{"formula": "the reaction cyclo[CH(SiI3)CHCHCHCH]* → (Cp)* + SiI3* on Si-terminated HfSi(210) (axes b < c < a)", "xc": "rev-vdW-DF2", "remark": "not checked against measurements; an adsorbate has partly split", "reaction energy E_rxn, non-interacting separate adsorbates [eV]": -1.48}
{"formula": "SiH2Cl2* dissociation into SiH2Cl* and Cl* on Si-terminated TaSi2(10-12) with 7.9 preadsorbed Br atoms per nm²", "case": "A = 1.53 nm²", "xc": "RPBE//rev-vdW-DF2", "remark": "not checked against measurements; the surface itself rearranges; an adsorbed state may be short-lived; it may split as it lands; the layer rearranges into a lower form than its reference; the layer rearranges into a higher form than its reference, and a lower one may exist; the layer has a lower arrangement that the search missed; may include a further rebuilding of the surface", "reaction energy E_rxn, non-interacting separate adsorbates [eV]": 1.99}
{"formula": "CH3CH2I* → C2H5* + I* on Mo(110) precovered with 2.9 (CH3)3CN/nm²", "case": "A = 1.75 nm²", "xc": "optB88-vdW//rev-vdW-DF2", "remark": "not checked against measurements", "reaction energy E_rxn, non-interacting separate adsorbates [eV]": -1.91}
{"formula": "CH3CH2I* → CH2CH2I* + H* on Ir(111) already carrying 11.6 × 10¹⁴ F adatoms/cm²", "case": "A = 1.03 nm²", "xc": "RPBE//rev-vdW-DF2", "remark": "not checked against measurements", "reaction energy E_rxn, non-interacting separate adsorbates [eV]": 0.68}
{"formula": "reaction CO* → C* + O* on Al/Cu-terminated θ-CuAl2(101)", "xc": "RPBE//rev-vdW-DF2", "remark": "not checked against measurements; the surface itself rearranges", "reaction energy E_rxn, non-interacting separate adsorbates [eV]": -1.18}
{"formula": "the reaction N2O* → NO* + N* on Rh(111) precovered with 1.9 acac per nm²", "case": "1.57 nm² cell, acac: acetylacetonate", "xc": "rev-vdW-DF2", "remark": "not checked against measurements", "reaction energy E_rxn, non-interacting separate adsorbates [eV]": -1.95}
{"formula": "SiF3(ads) → SiF2(ads) + F(ads) on tetragonal MoSi2(110) (Mo/Si termination)", "xc": "optB88-vdW//rev-vdW-DF2", "remark": "not checked against measurements", "reaction energy E_rxn, non-interacting separate adsorbates [eV]": 0.65}
{"formula": "the reaction HCN* → CN* + H* on Al-terminated Ni2Al3(10-11)", "xc": "r2SCAN+rVV10//rev-vdW-DF2", "remark": "not checked against measurements", "reaction energy E_rxn, non-interacting separate adsorbates [eV]": 0.53}
{"formula": "clean (10-10)-oriented GaN with a lone silicon atom in the closest of the like top-layer sites not bonded to the reaction site", "case": "reaction Ga(CH3)3(g) → Ga(CH3)2* + CH3* (dissociative adsorption; Ga(CH3)2 goes to the N atom and CH3 to the Ga atom) at two bonded surface atoms (bare Ga and bare N), surface supercell of 1.32 nm²", "xc": "rev-vdW-DF2//r2SCAN+rVV10", "remark": "not checked against measurements", "ΔE_rxn from the separated reactants to the product [eV]": -2.33}
{"formula": "H transfer from adsorbed CH3CH(CH3)NCHCH3 to the Ni/Si-terminated NiSi(010) surface (unit cell with b < a < c) to give CH3CH(CH3)NCCH3* and H*", "xc": "RPBE//rev-vdW-DF2", "remark": "not checked against measurements", "reaction energy E_rxn, non-interacting separate adsorbates [eV]": -0.01}
{"formula": "reaction Ru(chd)(CO)3* + O* → Ru(CO)3* + cyclo[CH(O)CH2CH2CHCHCH]* on Ru(10-11)", "case": "chd: 1,3-cyclohexadiene", "xc": "optB88-vdW//rev-vdW-DF2", "remark": "this method puts whole depositions too far uphill; a ligand is bound by another atom than usual", "reaction energy E_rxn, non-interacting separate adsorbates [eV]": 0.55}
{"formula": "bond scission step Si(CH3)3(OC(CF3)(CHC(CF3)(O)))(ad) → Si(CH3)2(OC(CF3)(CHC(CF3)(O)))(ad) + CH3(ad) at the (111) face of Cu", "xc": "r2SCAN+rVV10//rev-vdW-DF2", "remark": "not checked against measurements", "reaction energy E_rxn, non-interacting separate adsorbates [eV]": 0.51}
{"formula": "H–O bond cleavage in adsorbed OH, leaving H* and O*, on NiAl(100) with Al termination", "xc": "optB88-vdW//rev-vdW-DF2", "remark": "not checked against measurements", "reaction energy E_rxn, non-interacting separate adsorbates [eV]": -0.58}
{"formula": "vitreous La2Si2O7", "case": "reaction Si-O + H2S → Si-SH + H-O of one molecule with one Si-O bond, for cleavage of one 1.58 Å bond chosen for its low final-state energy, with attack on Si bound to 4 O and the leaving O bridging 1 Si and 2 La at 103° and 147° to the cleaved bond", "xc": "r2SCAN on r2SCAN+rVV10 geometries", "remark": "the same calculation in r2SCAN+rVV10 missed its lab check on reaction energies; a learned potential made the glass; other bonds change too; the search is unsure in glasses with a metal; the molecule falls apart with no barrier; the attacked bond doesn't fully break", "ΔEr with respect to the isolated gas molecule and the empty glass host (exothermic if < 0) [eV]": 1.03}
{"formula": "surface step PtF6* + Si* → PtF5* + SiF* on the (111) face of platinum", "xc": "optB88-vdW//rev-vdW-DF2", "remark": "this method puts whole depositions too far uphill", "reaction energy E_rxn, non-interacting separate adsorbates [eV]": -2.70}
{"formula": "Langmuir–Hinshelwood step SiH4* + I* → SiH3* + HI* on I-precovered (5.9 I per nm²), Si-terminated Mo3Si(110)", "case": "A = 1.35 nm²", "xc": "RPBE//rev-vdW-DF2", "remark": "not checked against measurements; an adsorbed state may be short-lived", "reaction energy E_rxn, non-interacting separate adsorbates [eV]": 0.38}
{"formula": "the reaction ZrHCpCl2* + H* → ZrCpCl2* + H2* on Al-terminated D023-ZrAl3(110)", "xc": "rev-vdW-DF2", "remark": "this method puts whole depositions too far uphill", "reaction energy E_rxn, non-interacting separate adsorbates [eV]": 0.68}
{"formula": "vitreous HfSiO4", "case": "reaction Hf-O + CH3OH → Hf-OCH3 + H-O of one molecule with one Hf-O bond, cleavage of one 2 Å bond chosen for a low-lying transition state, between an attacked Hf bonded to 6 O and a leaving O bonded to 1 Si and 1 Hf with a bond angle of 164°", "xc": "r2SCAN+rVV10", "remark": "this method missed its lab check on reaction energies; a learned potential made the glass; other bonds change too; the search is unsure in glasses with a metal", "ΔEr with respect to the isolated gas molecule and the empty glass host (exothermic if < 0) [eV]": -1.11}
{"formula": "Si(100) 2×1 with both atoms of every dimer bearing one F", "case": "etch step (*Si)2(*SiF)SiF + F(g) → (*Si)(*SiF)SiF2 + *Si• (F• breaking the Si-Si back bond), cell area 1.18 nm²", "xc": "HSE06-D3(BJ)//r2SCAN+rVV10 with a ωB97M-V cluster correction", "remark": "not checked against measurements; the path was followed in a higher electronic state", "ΔE from the separated reactants to the product [eV]": -3.59}
{"formula": "amorphous SiO2 with 4.1 OH/nm²", "case": "reaction O-H* + O-TiBr3* → (O)2TiBr2* + HBr (later ligand exchange; following O-H* + TiBr4 → O-TiBr3* + HBr; the grafted Ti is bonded to one O and one OH of the surface), surface supercell of 1.45 nm²", "xc": "HSE06-D3(BJ)//r2SCAN+rVV10", "remark": "not checked against measurements; one patch of a glass that a learned potential made", "reaction energy to the separated products [eV]": 0.59, "reaction energy with products still adsorbed [eV]": 0.21, "energy required to desorb the gaseous product [eV]": 0.38}
{"formula": "otherwise adsorbate-free GaAs(110) surface", "case": "reaction PH2* + H* → PH* + H2(g) (elimination from an adsorbed fragment; the group's H leaves with the other site's H, and its P atom bonds to that site) at two bonded surface atoms (Ga-PH2 and As-H), surface supercell of 1.35 nm²", "xc": "r2SCAN+rVV10", "remark": "not checked against measurements", "reaction energy to the separated products [eV]": 0.83, "reaction energy with products still adsorbed [eV]": 0.77, "energy required to desorb the gaseous product [eV]": 0.06}
{"formula": "reaction HCl* → Cl* + H* on Ni-terminated δ-Ni2Si(100) (axes b < a < c) precovered with 2.9 PF3 per nm²", "case": "A = 1.05 nm²", "xc": "optB88-vdW//rev-vdW-DF2", "remark": "not checked against measurements", "reaction energy E_rxn, non-interacting separate adsorbates [eV]": -0.99}
{"formula": "HI* → H* + I* bond scission on Si-terminated NbSi2 (10-12) pre-covered with 9.8 Si nm⁻²", "case": "A = 1.53 nm²", "xc": "RPBE//rev-vdW-DF2", "remark": "not checked against measurements; an adsorbed state may be short-lived", "reaction energy E_rxn, non-interacting separate adsorbates [eV]": -1.47}
{"formula": "otherwise clean GaSb(110)", "case": "reaction In(CH3)2* → InCH3* + CH3* (decomposition of an adsorbed fragment; the group's CH3 moves to a surface Ga atom that is three or more bonds from its site, and its In atom bonds to a surface Ga atom that is bonded to its site) at two bonded surface atoms (Ga-CH3 and Sb-In(CH3)2), 1.58 nm² cell", "xc": "RPBE//r2SCAN+rVV10", "remark": "not checked against measurements; the surface rearranged as it relaxed", "energy change of the reaction [eV]": -0.03, "reaction energy for forming the product at the most favorable site found [eV]": -0.18}
{"formula": "amorphous Si3N4 with 4.3 NH2 and 4.3 NH per nm²", "case": "etch step (*N)3Si(OH) + H2O(g) → (*N)2Si(OH)2 + *NH (H2O breaking the Si-N back bond), at the Si that starts bonded to O at 1.65, N at 1.73, N at 1.78 and N at 1.79 Å, whose 1.79 Å bond breaks, 1.16 nm² cell", "xc": "RPBE//r2SCAN+rVV10", "remark": "not checked against measurements; its edge-sharing tetrahedra may be unusually reactive; one patch of a glass that a learned potential made; one site of one small amorphous model; the surface is metastable, as it has a lower form", "reaction energy ΔEr (product relative to isolated reactants) [eV]": -1.13}
{"formula": "the reaction SiH4* → SiH3* + H* on Si-terminated tetragonal WSi2(112) precovered with 7.2 Si per nm²", "case": "1.24 nm² cell", "xc": "RPBE//rev-vdW-DF2", "remark": "not checked against measurements; the surface itself rearranges; an adsorbed state may be short-lived", "reaction energy E_rxn, non-interacting separate adsorbates [eV]": -0.78}
{"formula": "diamond(100)-(2×1), with one H on each dimer atom", "case": "etch step (*C)2(*CH)CH + NF2(g) → (*C)2(*CH)C• + NHF2(g) (NF2• taking H), 1.01 nm² cell", "xc": "rev-vdW-DF2//r2SCAN+rVV10", "remark": "not checked against measurements; the product is barely a minimum", "relative energy of the adsorbed product state (separated reactants = 0) [eV]": 0.79, "E_des of the gaseous product [eV]": 0.52}
{"formula": "reaction Hf(CH3)2(Cp)* → Hf(CH3)(Cp)* + CH3* on Hf/N-terminated HfN(100)", "xc": "optB88-vdW//rev-vdW-DF2", "remark": "this method puts whole depositions too far uphill", "reaction energy E_rxn, non-interacting separate adsorbates [eV]": 0.16}
{"formula": "dissociation of adsorbed RuCl2 into RuCl* and Cl* on the Ru/Si-terminated (110) surface of CsCl-type RuSi at an extra Si precoverage of 14.4 nm⁻²", "case": "A = 0.97 nm²", "xc": "rev-vdW-DF2", "remark": "this method puts whole depositions too far uphill; the surface itself rearranges; an adsorbed state may be short-lived", "reaction energy E_rxn, non-interacting separate adsorbates [eV]": -0.64}
{"formula": "2×1-reconstructed clean Si(001) surface at −3.0% biaxial in-plane strain", "case": "reaction Ga (second layer) + Si (top layer) → Ga (top layer) + Si (second layer) (direct exchange between the top two layers; the two bonded atoms swap places directly, with no adatom or vacancy to help), surface supercell of 2.22 nm²", "xc": "r2SCAN+rVV10", "remark": "not checked against measurements; the reference surface relaxed to a lower form", "energy change of the reaction [eV]": -0.50}
{"formula": "vitreous WO3", "case": "reaction W-O + HCl → W-Cl + H-O of one molecule with one W-O bond, at a typical W–O–W linkage of 124°, breaking bond 1.81 Å, target W bonded to 4 O, leaving O to 2 W", "xc": "r2SCAN+rVV10", "remark": "this method missed its lab check on reaction energies; a learned potential made the glass; its cells are open ones, with large voids; the search is unsure in glasses with a metal; the attacked bond doesn't fully break", "ΔEr with respect to the isolated gas molecule and the empty glass host (exothermic if < 0) [eV]": -0.14}
{"formula": "dissociation of Al(CH3)3* into Al(CH3)2* and CH3* on the Al-terminated RuAl(100) slab precovered by PF3 at 1.9 per nm²", "case": "A = 1.07 nm²", "xc": "RPBE//rev-vdW-DF2", "remark": "this method puts whole depositions too far uphill; an adsorbed state may be short-lived", "reaction energy E_rxn, non-interacting separate adsorbates [eV]": 0.18}